Computed values

Task: estimate the ωB97M-V//ωB97X-D3(BJ) result for the gas-phase silylation TaF5 + SiH4 → Ta(SiH3)F4 + HF (remark: not checked against measurements).
Answer: enthalpy of reaction at 298 K 175.5 kJ mol⁻¹, ΔG_r at 1 bar and 100 °C 166.4 kJ mol⁻¹, ΔG_r at 1 bar and 200 °C 164.0 kJ mol⁻¹, ΔG_r at 1 bar and 300 °C 161.5 kJ mol⁻¹ and ΔG_r at 1 bar and 400 °C 158.8 kJ mol⁻¹

Task: estimate the r²SCAN (VASP) result for Ru-site Te at the (111) ISF in ruthenium metal in No. 225 (ΔE = E(site) − E(bulk site)) (remark: not checked against measurements; the reference site may not be converged).
Answer: site energy ΔE in a hexagonal (ABA) stacking environment, 1.1 Å from the central plane of the planar defect 0.852 eV, E_site at d = 3.2 Å from the fault center (cubic layer) 0.294 eV, E_site at d = 5.4 Å from the fault center (cubic layer) -0.026 eV and E_site at d = 9.8 Å from the fault center (cubic layer) -0.045 eV

Q: What does r²SCAN+rVV10 give for polar orthorhombic (Pca21) ZrO2 with Sc on 9.38% of the cation sites and V on 9.38% of the cation sites (stress-free, one quasi-random Zr26Sc3V3O64 cell)?
A: The cell volume normalised by the number of cation sites is 33.68 Å³ and the average polar distortion amplitude per anion, measured from the fluorite positions is 0.233 Å.

Task: estimate the DFT-r2SCAN result for an O atom (bonded to 2 In, 1 Ga and 1 Zn at 1.90 to 2.25 Å) in amorphous InGaZnO4 (cooled at 3 K/ps) (defect-free, quenched sample 7) (remark: such values missed their lab check; a learned potential made the glass).
Answer: ¹⁷O NMR quadrupolar coupling parameter C_Q 4.30 MHz and electric field gradient asymmetry parameter 0.69

Task: estimate the vdW-DF2 result for B2H6 on O-precovered Mo(110) (half monolayer, threefold hollows, 2×1 periodicity) (molecular adsorption, coverage 0.89 nm⁻²) (remark: not checked against measurements; at best metastable, as a reacted form is lower in r2SCAN+rVV10).
Answer: adsorption energy, defined as E(adsorbate/surface) − E(surface) − E(free adsorbate) -0.31 eV

Task: estimate the DD-r²SCAN result for interstitial Fe in α-quartz SiO2 in P3221 (in its lowest form at each charge) (remark: the supercell may bias an open shell's anisotropy; not checked against measurements).
Answer: lowest principal value of the force dipole tensor at defect charge q = +2, Fermi level at the top of the valence band (positive when it dilates the crystal) -1.8 eV, intermediate principal component of the defect elastic dipole in charge state +2, Fermi energy at the valence-band maximum, positive for a defect that expands the host -0.6 eV and maximum principal elastic dipole, charge +2, E_F − E_VBM = 0 (positive for expansion) 4.8 eV

Task: estimate the r²SCAN+rVV10 result for an MFM capacitor at 0 V (ferroelectric: Pca21 Hf0.5Zr0.5O2 (111), both electrodes: Mo (111)) (6 cation planes thick, ordered alloy, bcc Mo strained to fit the film, abrupt single-domain model, polarization counted from cubic fluorite, at the interface that the polarization points toward) (remark: not checked against measurements; the electrode is strained by up to 7.2%).
Answer: interplanar distance from the film's interfacial cation layer to the nearest electrode plane 2.66 Å, rumpling of the electrode's first atomic plane 0.09 Å, QTAIM charge per unit area on the closer half of the electrode -0.04 e/nm², avg. Bader charge, outermost film O -1.32 e and maximum protrusion of film oxygen beyond the film's outermost cations 0.81 Å

Q: What does HISS give for substitutional As on the O site in β-gallia (O sublattice position coordinated by 4 Ga atoms, mean separation 2.01 Å, total spin magnetization 0 μB (charge state +3), 1 μB (charge state +2), metastable state of the +2 defect) (remark: it has rearranged away from the named sites; one charge is never the lowest (negative U); such values missed their lab check)?
A: The vertical optical transition energy for electron ionization at q = +2 is 3.32 eV.

Q: What does ωB97M-V//ωB97X-D3(BJ) give for gaseous WCl2Br⁺ (triplet, cation of: bromodichlorotungsten) (remark: the singlet is spin-contaminated, so the true gap may differ much; a ground state's spin is unsure)?
A: The electronic energy of the singlet state with respect to the triplet state is 0.03 eV.

Q: What does r²SCAN ΔSCF on HSE06 geometries give for a Zn atom (bonded to 3 O at 1.87 to 1.98 Å; 3.3 Å into the amorphous InGa3Zn2O8 from the interface) in a stack of Al2O3 on InGa3Zn2O8 (both amorphous) (remark: atoms' shifts narrowly missed their lab check; one small model of the interface)?
A: The Zn 2p CLS vs. mean BE inside a-InGa3Zn2O8 is 0.03 eV.

Task: estimate the DFT-HSE06 result for the Cu interstitial in γ-indium monoselenide (using elemental reference phases for the atomic chemical potentials) (remark: a lower state may be missing; not checked against measurements).
Answer: ΔH_f (E_F = E_VBM + E_g/2) 0.69 eV, lowest-formation-energy charge state at midgap 1 e and formation energy at the VBM for charge state +1 0.11 eV

Task: estimate the DFT-r2SCAN result for the B interstitial in diamond cubic silicon (charge -1, C1 but nearly Cs symmetry, local vibrational mode: the 3rd highest of 3) (remark: less sure, as it changed much in a smaller cell).
Answer: ω_harm 529 1/cm, mode wavenumber in the harmonic approximation (defect B as B-10 rather than B-11) 535 1/cm and harmonic frequency with ³⁰Si replacing ²⁸Si at a nearby Si site 525 1/cm

Q: What does HSE06-D3(BJ)//r²SCAN+rVV10 give for the reaction [CH3S]* + Hf(NMe2)4 → NMe2* + [CH3S]Hf(NMe2)3 (Hf(NMe2)4 = tetrakis(dimethylamido)hafnium) at a full inhibitor layer of methanethiol (bound by MeSH + OH* → CH3S* + H2O; 3.3 per nm²), less one molecule per cell, on OH-terminated amorphous HfO2 (6.7 OH nm⁻²) (1.19 nm² periodic slab model) (remark: not checked against measurements; from a constrained structure, not a true saddle; one patch of a glass that a learned potential made; the products lie above the transition state)?
A: The ΔE_TS (vs. separated reactants) is -0.77 eV.

Q: What does CCSD(T)//ωB97X-D3(BJ) give for the gas-phase ion-pair formation e⁻ + BCl3(SMe2) → BCl3⁻ + Me2S⁺ + e⁻ (remark: not checked against measurements)?
A: The thermochemical threshold E_th(0 K) is 8.81 eV.

Task: estimate the DFT-r2SCAN result for Co on Ta's site in TaN in P-6m2 (remark: not checked against measurements).
Answer: defect formation energy of dissolved Co, chemical potentials fixed by bulk Co and bulk Ta 3.50 eV

Task: estimate the ωB97M-V//ωB97X-D3(BJ) result for the gas-phase dissociative electron attachment e⁻ + Rh(hfac)(C2H4)2 → Rh(hfac)(C2H4)⁻ + C2H4 (hfac: hexafluoroacetylacetonato) (remark: not checked against measurements).
Answer: thermochemical threshold E_th(0 K) -0.15 eV

Q: What does scalar-relativistic MP2 give for a pair of neutral Kr and I atoms in vacuum (lowest-energy state found, zero impact parameter, as a function of c.m. collision energy) (remark: not checked against measurements)?
A: The internuclear separation at closest approach for E = 1 eV is 2.601 Å, the internuclear separation at closest approach for E = 3 eV is 2.291 Å, the internuclear separation at closest approach for E = 10 eV is 1.930 Å, the internuclear separation at closest approach for E = 30 eV is 1.589 Å, the internuclear separation at closest approach for E = 100 eV is 1.245 Å and the internuclear separation at closest approach for E = 300 eV is 0.952 Å.

Q: What does ωB97M-V without VV10//ωB97X-D3(BJ) give for gaseous ZnEt (name: ethylzinc)?
A: The μ_tot is 0.44 D.

Task: estimate the transition-state theory on optB88-vdW//r²SCAN+rVV10 result for the reaction N-H* + MoCl5 → N-MoCl4* + HCl at a full inhibitor layer of 2,2,6,6-tetramethyl-3,5-heptanedione (enol) (bound by Hthd + NH2* → C11H19O2* + NH3; 1.7 per nm²) on a-Si3N4 surface bearing 4.3 NH2 groups and 4.3 NH groups per nm² (A = 1.16 nm², P = 10 Pa) (remark: not checked against measurements; a higher saddle may lie on the way; from a constrained structure, not a true saddle; its edge-sharing tetrahedra may be unusually reactive; one patch of a glass that a learned potential made; the by-product is still bonded; the slab has a lower form; with estimated vibrations).
Answer: log10 of the rate constant of the reverse reaction in s⁻¹ at 400 °C 11.2

Q: What does HSE06 on r²SCAN+rVV10 geometries give for Y-doped polar orthorhombic (Pca2_1) Hf0.5Zr0.5O2 with Y on 6.25% of cation sites, compensating vacancies on 1.56% and uncompensated vacancies on 1.56% of the O sites (zero external stress, single Hf15Zr15Y2O62 SQS cell, lowest-lying free (unconstrained) switching path found, 32-f.u. cell)?
A: The theoretical band gap (at the transition state) is 2.25 eV.

Task: estimate the DFT-HSE06 result for self-trapped holes (a peroxide at charge +2) in amorphous In-Ga-Zn oxide (In:Ga:Zn = 4:2:3) (on atoms within a few Å of an O site at the top of the valence band, originally bonded to Zn at 1.93 Å, Zn at 2.02 Å, In at 2.06 Å) (remark: a learned potential made the glass; not checked against measurements, and a related check on crystals missed; one site in one model).
Answer: transition level ε(2+/0) measured down from the CBM 1.43 eV and transition level ε(2+/0) measured from the VBM 0.81 eV

Task: estimate the transition-state theory on ωB97M-V//r²SCAN+rVV10 result for the reaction O-H* + Ru(tmm)(CO)3 → O-Ru(CO)3(tmm·H)* (Ru(tmm)(CO)3 = tricarbonyl(trimethylenemethane)ruthenium) at a full inhibitor layer of ethanol (bound by EtOH + OH* → C2H5O* + H2O; 5.4 per nm²) on amorphous Al2O3 with 7.2 OH per nm² (1.11 nm² cell, gas at 10 Pa) (remark: not checked against measurements; from a constrained structure, not a true saddle; one patch of a glass that a learned potential made; the slab has a lower form; with estimated vibrations).
Answer: decadic logarithm of the rate coefficient in s⁻¹ for reaction out of the adsorbed state at 250 °C -32.7

Task: estimate the DFT-HSE06 result for substitutional Re on the C site in 3C-silicon carbide in No. 216.
Answer: spectral width of the emission at T = 300 K (e⁻ capture, initial q = +2) 0.37 eV

Q: What does DLPNO-CCSD(T)/CBS//B3LYP-D4 plus ωB97M-V/SMD solvation with no outer waters and a literature proton hydration energy give for the aqueous equilibrium C7H5O3⁻ ⇌ C7H4O3²⁻ + H⁺ (ligand, in any protonation state: salicylate) (remark: the same calculation in ωB97M-V/SMD missed its lab check; the method's mean absolute error on like measurements is 3.2 log units)?
A: The dissociation constant (pKa, 25 °C) is 21.9.

Q: What does r²SCAN+rVV10 give for the reaction Si-C + HF → Si-F + H-C of one molecule with one Si-C bond in SiOCN (amorphous, 11 at% H, model formula Si40O40N18C10H14) (at one 1.98 Å bond picked for a low product, with the attacked Si bonded to 3 O and 1 C, and the leaving C to 2 H and 2 Si at angles of 101°, 102° and 140° to the bond, in the product) (remark: the glass is a bond-switching model)?
A: The leaving-group distance d(Si–C_lg) at the attacked Si is 4.32 Å, the Si–F distance (attacked atom to the molecule's F) is 1.58 Å, the separation between the incoming molecule's F and the transferred H is 2.10 Å and the distance between the leaving C and the transferred H is 1.09 Å.

Q: What does PBE0-D3(BJ)//ωB97X-D3(BJ) give for the gas-phase dissociative ionization e⁻ + TiF2(OH) → TiF(OH) + F⁺ + 2 e⁻ (remark: not checked against measurements)?
A: The thermochemical threshold E_th(0 K) is 23.66 eV.

Task: estimate the scalar-relativistic r²SCAN result for a pair of neutral Si and Hf atoms in vacuum (energetically most favorable electronic state identified).
Answer: E(next) − E(lowest) for the electron configurations found at R = 1.8 Å 0.05 eV, E(next) − E(lowest) for the electron configurations found at R = 2 Å 0.28 eV and E(next) − E(lowest) for the electron configurations found at R = 2.2 Å 0.06 eV

Task: estimate the ωB97M-V/SMD//B3LYP-D4 result for the first transition state in the aqueous oxidation of the Ge-Si bond of GeH3-SiH3 (a cluster model of SiGe) by H2O2 (3 further explicit waters, etchant at 1 mol/L, multistep oxidation; at this point: Si-O forms and 2 H transfers).
Answer: Wiberg bond index (WBI) for the Ge-Si bond to the departing group 0.94, IAO-derived charge of the germanium center 0.17 e and partial charge on the leaving silicon from intrinsic atomic orbital analysis 0.53 e

Q: What does rev-vdW-DF2 give for surface decomposition of SiH2Cl2* to SiHCl2* + H* on the Si termination of Mo3Si(110)?
A: The stretched Si-H bond length in the TS geometry (bond breaking) is 2.28 Å, the magnitude of the TS imaginary frequency with the slab atoms held fixed is 476 1/cm, the Bader charge on the adsorbate in the transition state (net) is -0.63 e and the ZPE(TS) − ZPE(reactant state) is -0.06 eV.

Q: What does PBE0-D3(BJ)//ωB97X-D3(BJ) give for the removal of one iodine atom from an isolated IrI4 molecule to leave IrI3 (remark: not checked against measurements; a ground state's spin is unsure)?
A: The bond cleavage energy at 0 K is 2.07 eV.

Task: estimate the rev-vdW-DF2 result for the loss of one H atom from adsorbed CFCOH to the Cu(111) surface, leaving CFCO* and H*.
Answer: stretched O-H bond length in the TS geometry (bond breaking) 1.45 Å, magnitude of the TS imaginary frequency with the slab atoms held fixed 1484 1/cm, Bader charge on the adsorbate in the transition state (net) -0.84 e and ZPE(TS) − ZPE(reactant state) -0.23 eV

Q: What does transition-state theory on r²SCAN+rVV10 give for WCl5 adsorbed on pristine W(110) (A = 1.13 nm², P = 10 Pa) (remark: a lower, reacted state exists)?
A: The log10 θ_eq of the intact molecule at 250 °C, neglecting reactions is 0.0.